Computed values

| Compound | Space group | Case | Functional | Result |
|---|---|---|---|---|
| Zr3Si5C8 | #156 | - | PBEsol | directionally averaged hole effective mass (harmonic mean) 0.335 m0 |
| TeI4 | I41/amd | +0.75% uniaxial strain along [001] | rev-vdW-DF2 | directionally averaged hole effective mass (harmonic mean) 1.503 m0; energy relative to the unstrained structure 0.101 meV per atom; uniaxial tensile stress (negative in compression) 0.126 GPa |